Simulation summary

Calculations on Cd3MgS2Se2 [R3m] with r2SCAN+D3(BJ)-ATM yield a volume of 26.1 Å³/atom.
Calculations on InAl5PAs5 [#25] with r2SCAN yield a lattice constant a of 4.034 Å, a length of lattice vector b of 4.043 Å, a unit-cell parameter c of 17.14 Å, a density of 3.893 g/cm^3, an average nearest-neighbour interatomic distance of 2.455 Å and a shortest P nearest-neighbour distance of 2.394 Å.
With LDA, we obtain for ZrPtS3Te [P3m1] an electronic DOS in a window of about ±0.2 eV centered on the Fermi energy of 0.202 states/eV per atom.
Calculations on Sc5YN6 [P2/m] with PBEsol (remark: without LO-TO splitting) yield a highest phonon wavenumber at q = 0 (without LO–TO splitting) of 645 cm^-1.
Calculations on HfRuFeSi [#44] with HSE06 yield a theoretical bandgap of 1.55 eV.
With PBEsol+SOC, we obtain for V2MoCu [#225] (remark: doubtful) an average electron speed at the Fermi level of 2.254 10⁵ m/s.
With r2SCAN+rVV10, we obtain for SnBrI [#12] (on the lattice of PbBrI) (remark: without LO-TO splitting) a highest phonon wavenumber at q = 0 (without LO–TO splitting) of 139 cm^-1.
Calculations on SrIrAs [P63/mmc] with HSE12s yield a volume of 23.1 Å³/atom.
With r2SCAN+rVV10, we obtain for 2H-WTe2 a volume of 25.7 Å³/atom.
With HISS, we obtain for Au2AgGa2 [#164] (remark: doubtful: it relaxed to a cell whose proportions differ from the given one's by over 8%) a theoretical bandgap of 0.00 eV.
With HSE06, we obtain for K2SnCd2Te4 [#12] a min. optical phonon freq. at Γ (imag. as negative) of 19.66 cm^-1.
Calculations on NaSbSe2 [R-3m] (+1.5% biaxial strain in the (11-20) plane, other dimensions held) with PBEsol yield a min. optical phonon freq. at Γ (imag. as negative) of 66.62 cm^-1.